First-principles data

optB88-vdW//rev-vdW-DF2 predicts that tetragonal OPd (remark: not checked against measurements; counts from a falsely ferromagnetic state of an element) has a Gibbs free energy of formation at 200 °C from solid Pd and O2 gas at 1 bar (harmonic approximation) of -0.375 eV atom⁻¹, a Gibbs free energy of formation at 300 °C from solid Pd and O2 gas at 1 bar (harmonic approximation) of -0.326 eV atom⁻¹ and a Gibbs free energy of formation at 400 °C from solid Pd and O2 gas at 1 bar (harmonic approximation) of -0.278 eV atom⁻¹. PBEsol on HSE06 geometries predicts that Fe on the Zr site in monoclinic O2Zr (charge +1, spin 5/2, about C1 symmetry, nucleus: Zr with 7 O at 2.04 to 2.29 Å, 3.15 Å from the atom with the most spin) (remark: hardly checked against measurements for such a metal; not a gapped ground state in this method; the isotropic part is numerically unsure by about 3 MHz; the isotropic part lacks core polarization) has a ⁹¹Zr Fermi contact term A_iso of -2.79 MHz. DD-PBE0 predicts that a single H2O inserted into amorphous In-Ga-Zn oxide (5:1:6 cation ratio) as an intact molecule or an OH pair (at a site beside a void where it rests at charge 0 as two hydroxyls, with O bonded to In at 2.18 Å, In at 2.29 Å, In at 2.34 Å, and O bonded to Zn at 1.98 Å, In at 2.18 Å) (remark: a learned potential made the glass; not checked against measurements, and a related check on crystals missed; one site in one model; includes a lasting rearrangement of the glass) has an energy of two hydroxyls relative to the intact molecule of -0.42 eV. RPBE-D3//r2SCAN+rVV10 predicts that Si(OEt)4 adsorbed on amorphous Si3N4 with 4.3 NH2 and 4.3 NH per nm² (coverage 0.86 per nm², intact) (remark: not checked against measurements; one small patch, and a learned potential made the glass; the surface is metastable, as it has a lower form) has an energy of adsorption, negative when adsorption is favorable of -0.96 eV.